At the HSE06 level, a pair made of Mg on the Si site and interstitial H (Mg_Si–H_i) in 4H-silicon carbide [P63mc, hexagonal] (4H polytype, charge 0, spin 1/2, on the quasi-cubic site of Si, about C1 symmetry, nucleus: C with 3 Si at 1.82 to 1.84 Å and 1 Mg at 2.06 Å, 3.5 Å from the atom with the most spin) shows an isotropic ¹³C hyperfine coupling a of 11.6 MHz, an axial ¹³C hyperfine coupling b (A∥ = a + 2b) of 12.4 MHz, a net spin on the atom (in its Voronoi cell) of 0.118 electrons, a net s spin on the atom (in its PAW sphere) of 0.004 electrons and a net p spin on the atom (in its PAW sphere) of 0.068 electrons.

According to DD-PBE0 on HSE06 geometries, a pair made of the C self-interstitial and the C self-interstitial (C_i–C_i) in cubic diamond (carbon) (charge -1, spin 1/2, about C1 symmetry, nucleus: C with 4 C at 1.55 to 1.56 Å, 4.39 Å from the atom with the most spin) has an isotropic ¹³C hyperfine coupling a of 29.4 MHz, an axial ¹³C hyperfine coupling b (A∥ = a + 2b) of 1.66 MHz and a net spin on the atom (in its Voronoi cell) of 0.016 electrons.